According to r2SCAN+rVV10, ThCu2P2(10-11) (P-3m1) covered by SnO2(100) (P4_2/mnm) has a work per unit area to separate the interface into two free surfaces of 1.29 J m-2, a shortest nearest-neighbor distance across the interface of 2.04 Å and an interfacial dipole energy of 2.16 eV.
At the r2SCAN+rVV10 level, Cmcm InPO4(011) on Pbca HfO2(010) shows a work per unit area to separate the interface into two free surfaces of 1.70 J m-2 and a shortest nearest-neighbor distance across the interface of 2.03 Å.
At the r2SCAN+rVV10 level, Fm-3m BaF2(111) on Pm-3m SrTiO3(110) shows a work per unit area to separate the interface into two free surfaces of 1.13 J m-2, a shortest nearest-neighbor distance across the interface of 2.05 Å and an interfacial dipole energy of -1.28 eV.
At the r2SCAN+rVV10 level, BaZrO3(100) (Pm-3m) covered by BaSnO3(100) (Pm-3m) shows a work per unit area to separate the interface into two free surfaces of 3.11 J m-2, a shortest nearest-neighbor distance across the interface of 2.03 Å and an interfacial dipole energy of 1.89 eV.
According to r2SCAN+rVV10, Au(001)/YB6(111) (calcium hexaboride structure) has a reversible work per unit area to separate the interface into two free surfaces of 1.97 J m-2, a work of adhesion W_ad (at most 2γ_metal) of 1.97 J m-2, a wetting angle θ of 66 ° and an interface spacing of 1.76 Å.
According to r2SCAN+rVV10, Fm-3m Pt(110) on I4/mmm La2O2Te(103) (remark: this method failed a lab check: work of separation) has a work per unit area to separate the interface into two free surfaces of 2.01 J m-2.
According to r2SCAN+rVV10, RbLaS2(10-14) (R-3m) covered by Mo(100) (Im-3m) (remark: this method failed a lab check: work of separation) has a work per unit area to separate the interface into two free surfaces of 1.50 J m-2.
According to r2SCAN+rVV10, AlGaN2(010) (Pmc2_1) [wurtzite (10-10)] covered by Ta2Se3(10-1) (P2_1/m) (remark: this method failed a lab check: work of separation) has a work per unit area to separate the interface into two free surfaces of 0.53 J m-2.
At the r2SCAN+rVV10 level, Fm-3m ZrN(100) on Ia-3 Lu2O3(100) (remark: this method failed a lab check: work of separation) shows a work per unit area to separate the interface into two free surfaces of 1.40 J m-2.
According to r2SCAN+rVV10, In(101)/TiN(110) (rock salt structure) has a reversible work per unit area to separate the interface into two free surfaces of 1.89 J m-2, a work of adhesion W_ad (at most 2γ_metal) of 1.03 J m-2, a wetting angle θ of 0 ° and an interface spacing of 2.33 Å.
At the r2SCAN+rVV10 level, Pb(111) on MoSi2(001) (molybdenum disilicide structure) shows a reversible work per unit area to separate the interface into two free surfaces of 1.45 J m-2, a work of adhesion W_ad (at most 2γ_metal) of 0.93 J m-2, a wetting angle θ of 0 ° and an interface spacing of 2.25 Å.
At the r2SCAN+rVV10 level, Cu2ZnGeSe4(101) (I-42m) covered by Ta3AlC2(0001) (P6_3/mmc) (remark: this method failed a lab check: work of separation) shows a work per unit area to separate the interface into two free surfaces of 3.15 J m-2.
According to r2SCAN+rVV10, TiAl(101)/Al-terminated LiAlO2(101) (γ-LiAlO2 structure) (remark: this method failed a lab check: a work of adhesion's change between two substrates) has a reversible work per unit area to separate the interface into two free surfaces of 2.01 J m-2, a work of adhesion W_ad (at most 2γ_metal) of 2.01 J m-2 and a wetting angle θ of 91 °.
At the r2SCAN+rVV10 level, SrTa2O6(001) (Pnma) covered by PbSe(110) (Fm-3m) shows a work per unit area to separate the interface into two free surfaces of 0.59 J m-2, a shortest nearest-neighbor distance across the interface of 2.60 Å and an interfacial dipole energy of 0.44 eV.
According to r2SCAN+rVV10, MoSe2(0001) (P6_3/mmc) covered by TiAlN2(001) (P4/mmm) [rock salt (100)] (remark: this method failed a lab check: work of separation) has a work per unit area to separate the interface into two free surfaces of 1.16 J m-2.
At the r2SCAN+rVV10 level, LaSeF(0001) (P6_3/mmc) covered by Mg2Sn(111) (Fm-3m) shows a work per unit area to separate the interface into two free surfaces of 0.67 J m-2, a shortest nearest-neighbor distance across the interface of 1.93 Å and an interfacial dipole energy of 0.49 eV.